yttrium nickel telluride Y7Ni2Te2 in Imm2
functional: AM05
DOS within ~0.4 eV of EF: 0.926 states/eV per atom

SnSi2Ge3(110) surface in Cmc21, 7.9 Å film, hydrogen-capped
functional: GGA-PBEsol
ionization potential: 4.69 eV